{"formula": "(100) monoclinic RuCo2 surface", "sg": "No. 12", "case": "9.0 Å film", "xc": "LDA", "mean density of states in a window of roughly ±0.2 eV centred on E_F [states/eV per atom]": 1.320, "spin polarization near the Fermi level [%]": -13.90, "highest spin magnetic moment among all atomic sites [Bohr magnetons]": 1.743}
{"formula": "Ag3Sn", "case": "(100) film, about 7 Å thick, with Pd for the outermost Ag", "xc": "WC", "remark": "doubtful", "mean density of states in a window of roughly ±0.2 eV centred on E_F [states/eV per atom]": 0.369}
{"formula": "CrSi2", "sg": "I4/mmm", "case": "(110) surface, 8.6 Å film", "xc": "PBEsol", "remark": "doubtful", "mean density of states in a window of roughly ±0.2 eV centred on E_F [states/eV per atom]": 0.709}
{"formula": "ThCr2Si2-type ScCo2Si2", "xc": "PBEsol", "mean density of states in a window of roughly ±0.2 eV centred on E_F [states/eV per atom]": 0.504}
{"formula": "(010) monoclinic B3N2P surface", "sg": "No. 8", "case": "4.0 Å film", "xc": "PBE+D3(BJ)", "mean density of states in a window of roughly ±0.2 eV centred on E_F [states/eV per atom]": 0.119}
{"formula": "trigonal vanadium disulfide (VS2)", "sg": "No. 164", "case": "sheet, 1 layer", "xc": "PBE", "mean density of states in a window of roughly ±0.2 eV centred on E_F [states/eV per atom]": 0.786}
{"formula": "(110) tetragonal NiCuAl2 surface", "sg": "No. 123", "case": "8.3 Å film", "xc": "LDA", "mean density of states in a window of roughly ±0.2 eV centred on E_F [states/eV per atom]": 0.358}
{"formula": "(10-10) trigonal TiZr2N3 surface", "sg": "No. 164", "case": "11.0 Å film", "xc": "AM05", "mean density of states in a window of roughly ±0.2 eV centred on E_F [states/eV per atom]": 0.379}
{"formula": "iron tetraboride (FeB4)", "case": "(010) film, about 8 Å thick, with C for the outermost B", "xc": "PBEsol", "remark": "doubtful", "mean density of states in a window of roughly ±0.2 eV centred on E_F [states/eV per atom]": 0.358}
{"formula": "(010) orthorhombic HfTaNbC3 surface", "sg": "No. 44", "case": "9.0 Å film", "xc": "r2SCAN+SOC", "mean density of states in a window of roughly ±0.2 eV centred on E_F [states/eV per atom]": 0.223}
{"formula": "(100) monoclinic HfWNi4 surface", "sg": "No. 12", "case": "7.8 Å film", "xc": "PBE", "mean density of states in a window of roughly ±0.2 eV centred on E_F [states/eV per atom]": 0.912}
{"formula": "tetragonal diiron arsenide (Fe2As)", "sg": "No. 129", "xc": "r2SCAN", "mean density of states in a window of roughly ±0.2 eV centred on E_F [states/eV per atom]": 0.757, "spin polarization near the Fermi level [%]": -32.68, "highest spin magnetic moment among all atomic sites [Bohr magnetons]": 2.745, "experimental value": "ordered moment = 1.28 μB (Cu2Sb type, for Fe, site M(I))"}